Calculated properties

single bismuth atom on the (0001) face of cobalt | RPBE (remark: the same calculation in r2SCAN+rVV10 missed its lab check on metal adatoms) | energy change on adsorbing an isolated atom on the surface (negative if bound) -2.969 eV
isolated Cu adatom on two pseudomorphic Ni layers grown on Cu(111) | r2SCAN+rVV10 (remark: this method missed its lab check on metal adatoms; the added element's arrangement is assumed) | energy change on adsorbing an isolated atom on the surface (negative if bound) -3.309 eV
isolated Ru adatom on Ru(0001) with in-surface Sn at a concentration of 1/4 ML | PBEsol (remark: the same calculation in r2SCAN+rVV10 missed its lab check on metal adatoms; functionals disagree on its spin; the added element's arrangement is assumed) | energy change on adsorbing an isolated atom on the surface (negative if bound) -5.775 eV
one Ru atom adsorbed on W(110) containing 25 at.% Ru in the topmost layer | RPBE (remark: the same calculation in r2SCAN+rVV10 missed its lab check on metal adatoms; the added element's arrangement is assumed) | energy change on adsorbing an isolated atom on the surface (negative if bound) -6.063 eV
single copper atom on the (100) face of rhodium | PBEsol (remark: the same calculation in r2SCAN+rVV10 missed its lab check on metal adatoms) | energy change on adsorbing an isolated atom on the surface (negative if bound) -3.922 eV
single carbon atom on the (110) face of molybdenum | RPBE (remark: not checked against measurements) | energy change on adsorbing an isolated atom on the surface (negative if bound) -7.511 eV
a single Ir adatom on Ta(100) | PBEsol (remark: the same calculation in r2SCAN+rVV10 missed its lab check on metal adatoms) | energy change on adsorbing an isolated atom on the surface (negative if bound) -9.744 eV
a single Cu adatom on Si(111), with one Cl on each top Si atom | rev-vdW-DF2 (remark: the same calculation in r2SCAN+rVV10 missed its lab check on metal adatoms) | energy change on adsorbing an isolated atom on the surface (negative if bound) -1.701 eV
single N adatom on monolayer MoS₂ | PBEsol (remark: not checked against measurements; the adatom is metastable, as it's lower once it enters or rearranges the surface) | energy change on adsorbing an isolated atom on the surface (negative if bound) -1.761 eV